{"formula": "WC (tungsten carbide)", "sg": "No. 187", "case": "interstitial P (P_i) diffusion, host C pushed off its site and replaced by P in the relaxed initial state", "xc": "RPBE on rescaled r2SCAN geometries", "remark": "not checked against measurements; the small cell strains the interstitial, raising its energy; the small cell strains the saddle, raising its energy; the barrier within one plane is at rougher settings; one hop wasn't confirmed by a DFT saddle, so a barrier may be higher", "migration barrier for diffusion within the (001) plane (without zero-point energy) [eV]": 2.15, "migration barrier for diffusion within the (001) plane (with zero-point energy from r2SCAN) [eV]": 2.13}